Simulation summary

ordered Na0.625Li0.375F [No. 139] | SevenNet-0+D3(BJ) (machine-learned potential) | highest zone-centre vibration of the computed cell 394.3 cm⁻¹
KRb3F2Cl2 [No. 6] | PET-MAD-S 1.6 (machine-learned potential) | highest zone-centre vibration of the computed cell 203.5 cm⁻¹